DFT-PBEsol predicts that Pt9AlGa2 [P-3m1] has a density of states within about 0.4 eV of the Fermi level of 0.580 states/eV per atom, a shear modulus (Hill average) of 99.02 GPa, a Young's modulus (Hill average) of 262.5 GPa, a highest zone-centre vibration of the computed cell of 237.9 cm⁻¹, an energy of mixing from Pt3Al and Pt3Ga in the Pm-3m structure of 0.433 meV/atom and a Poisson's ratio (Hill average) of 0.325. DFT (LDA) predicts that Al2 Co3 W1 [P4/mmm] has a density of states within about 0.4 eV of the Fermi level of 0.547 states/eV per atom. DFT-PBEsol predicts that N3 Ta1 Ti2 [P31m] has a density of states within about 0.4 eV of the Fermi level of 0.680 states/eV per atom. DFT-PBEsol predicts that pyrite-type osmium dioxide has a density of states within about 0.4 eV of the Fermi level of 0.522 states/eV per atom. SCAN predicts that L10 IrMn (+0.75% uniaxial strain along [001]) has a density of states within about 0.4 eV of the Fermi level of 1.111 states/eV per atom and a largest spin moment on one atom of 3.284 μB. optB88-vdW gives Al1 Ti3 W2 [P4/mmm] a density of states within about 0.4 eV of the Fermi level of 1.009 states/eV per atom. mBEEF gives Ag2 La1 Si2 [Fmmm] a density of states within about 0.4 eV of the Fermi level of 0.256 states/eV per atom. DFT (r2SCAN) predicts that Co2Ni3Cu [P4/mmm] has a density of states within about 0.4 eV of the Fermi level of 0.822 states/eV per atom, a spin polarisation near the Fermi level of -66.32 %, a highest zone-centre vibration of the computed cell of 290.1 cm⁻¹ and a largest spin moment on one atom of 1.991 μB. DFT (r2SCAN) gives Al3 N2 Sb1 [P3m1] (remark: doubtful) a density of states within about 0.4 eV of the Fermi level of 0.185 states/eV per atom. N12 gives ScAlGe [P21/m] a density of states within about 0.4 eV of the Fermi level of 0.343 states/eV per atom. PBEsol+SOC predicts that Co3 Fe1 S4 [I4̄2m] has a density of states within about 0.4 eV of the Fermi level of 0.964 states/eV per atom and a largest spin moment on one atom of 0.004 μB. HSE03 gives Ge1 Pb1 Se8 Sn2 [P2/m] (+3% shear strain between [100] and [010]) a density of states within about 0.4 eV of the Fermi level of 0.432 states/eV per atom. DFT (r2SCAN) gives Y6CoO12 [R-3] (on the lattice of Sc6CoO12) a density of states within about 0.4 eV of the Fermi level of 0.344 states/eV per atom, a spin polarisation near the Fermi level of -65.14 % and a largest spin moment on one atom of 1.525 μB. DFT (r2SCAN) predicts that Ge1 In1 Sb1 [P2₁3] (on the lattice of AuGeSb) has a density of states within about 0.4 eV of the Fermi level of 0.524 states/eV per atom. DFT (LDA) predicts that Ba1 Ca1 Ge4 Ni2 Ru2 [C222] has a density of states within about 0.4 eV of the Fermi level of 0.451 states/eV per atom and an energy of mixing from CaNiRuGe2 and BaNiRuGe2 in the I-4m2 structure of 33.88 meV/atom. hybrid DFT (HSE06) predicts that Al6 Cu3 Hf2 Sc1 [C2/m] has a density of states within about 0.4 eV of the Fermi level of 0.300 states/eV per atom, a highest zone-centre vibration of the computed cell of 380.8 cm⁻¹ and an energy of mixing from HfCuAl2 and ScCuAl2 in the P4/mmm structure of -5.335 meV/atom.